DFT results

Q: What does DFT (PBEsol) give for Sc2RhGa3 [P63/mmc, #194]?
A: The volume is 16 Å³/atom.

Q: What does rev-vdW-DF2 give for a two-dimensional structure of ordered Hf0.25Zr0.75S2 [R-3m, #166] (3 layers)?
A: The electron affinity is 5.6 eV.